Computed values

| crystal | symmetry | system | method | result |
|---|---|---|---|---|
| TiGeTe6 | C2/m, #12 | - | r2SCAN+rVV10 | formation energy -0.3 eV per atom |
| KAlTiO4 | P31c, #159 | (10-10) surface plane | r2SCAN meta-GGA | surface energy 1.1 J/m² |